DFT results

- hydroxylated tetragonal SrTiO3(001) (SrO termination, reconstructed) with Sr-Sr bridging OH and lattice OH, after replacing 5.0 OH per nm² with F, 1.21 nm² cell: r²SCAN+rVV10 (remark: from a provisional projection) average F–Sr ICOHP of added F bonded to 2 Sr -1.13 eV, avg. F-Sr bond order from ICOBI, added F on 2 Sr 0.13